Simulation summary

AlSe (R3m) by r²SCAN+rVV10 => valence-band separation E_v1 − E_v2 1.38 eV
C₁₄H₁₀O₈ (No. 15) by r²SCAN+rVV10 => valence-band separation E_v1 − E_v2 0.08 eV
Fr₂AgBiI₆ (No. 225) by r²SCAN+rVV10 => valence-band separation E_v1 − E_v2 0.38 eV
Cs₂BiPaO₆ (No. 225) by r²SCAN => valence-band separation E_v1 − E_v2 0.00 eV
C6S4I4 (P-1) by r²SCAN+rVV10 => valence-band separation E_v1 − E_v2 0.43 eV
KNa₂SbCl₆ (No. 146) by r²SCAN+rVV10 => valence-band separation E_v1 − E_v2 1.08 eV
Rb₂AgSrCl₅ (No. 36) by r²SCAN+rVV10 => valence-band separation E_v1 − E_v2 0.00 eV
Tl₂PdI₂Br₄ (No. 12) by r²SCAN+rVV10 => valence-band separation E_v1 − E_v2 0.04 eV
clinohedrite (CaZnSiO₄·H₂O) by r²SCAN => valence-band separation E_v1 − E_v2 0.00 eV
C₆H₁₀O (No. 19) by r²SCAN+rVV10 => valence-band separation E_v1 − E_v2 0.00 eV
Sm₂(CN₂)₃ (No. 12) by r²SCAN => valence-band separation E_v1 − E_v2 0.39 eV
Zr₂ON₂ (No. 1) by r²SCAN => valence-band separation E_v1 − E_v2 0.09 eV